DFT results

## SiC (#186), 4H polytype, pure shear stress on the (10-11) plane in the [-12-10] direction
DFT-PBEsol results
true shear stress (at 1.4% shear strain): 2.64 GPa
true shear stress (at 3.5% shear strain): 6.56 GPa
true shear stress (at 7% shear strain): 12.9 GPa
true shear stress (at 10.5% shear strain): 18.7 GPa
true shear stress (at 14% shear strain): 24.0 GPa
true shear stress (at 17.5% shear strain): 28.3 GPa

## TaN (#187), WC-type, (0001)[1-100] shear under a constant hydrostatic pressure of 8 GPa, other stress components relaxed, stress and strain relative to the hydrostatic state
DFT-PBEsol results
true shear stress (at 1.4% shear strain): 3.83 GPa
true shear stress (at 3.5% shear strain): 9.52 GPa
true shear stress (at 7% shear strain): 18.5 GPa
true shear stress (at 10.5% shear strain): 26.3 GPa
true shear stress (at 12.2% shear strain): 29.0 GPa
true shear stress (at 14% shear strain): 30.9 GPa